Simulation summary

We ran r2SCAN+rVV10 on an unsupported 6-cation-layer ZrO2 (100) slab cleaved from the antipolar Pbca phase (indexed on a 10.1 × 5.3 × 5.1 Å cell, with 2 HF taken up on each face per 27 Å² cell) (remark: not checked against measurements; sensitive to the arrangement of H; the k-mesh can miss a band edge) and found that its EA (bulk band edge, mean of both faces) is 3.68 eV.
We ran one-shot HSE06 on r2SCAN+rVV10 orbitals and geometries on an M-phase (P21/c) Hf0.5Zr0.5O2 (111) film with 3 layers of metal ions and vacuum on both sides (Hf and Zr in alternate planes, with 4 H2O taken up on each face per 49 Å² cell) (remark: not checked against measurements; sensitive to the arrangement of H; the k-mesh can miss a band edge) and found that its EA (bulk band edge, higher-vacuum-level surface) is 1.67 eV and its χ (bulk CBM, lower-E_vac side) is 1.56 eV.